* Pt<sub>3</sub>CoGeSi<sub>3</sub> (Pm), under biaxial strain of -1.5% in the (001) plane, other dimensions fixed: r2SCAN average nearest-neighbour interatomic distance 2.348 Å, minimum first-shell coordination distance d<sub>min</sub> of Si 2.304 Å, maximum distance from Si to its first-shell neighbors 2.697 Å
* Al$_2$LuYO$_6$ (#164): PBE directionally averaged hole effective mass (harmonic mean) 1.191 mₑ